compound & method & remark & log10 of the rate constant of the forward reaction in s⁻¹ at 200 °C & log10 of the rate constant of the forward reaction in s⁻¹ at 300 °C & log10 of the rate constant of the forward reaction in s⁻¹ at 400 °C \\
\hline
the reaction Ru(CH2C(CH)CH2)(CO)3* → Ru(CO)3* + CH2C(CH)CH2* on Ru(0001) & harmonic transition-state theory on r²SCAN+rVV10//rev-vdW-DF2 & the same calculation in rev-vdW-DF2 missed its lab check on barriers; a ligand is bound by another atom than usual; only an estimate, as no saddle converged & 7.0 & 8.2 & 9.0 \\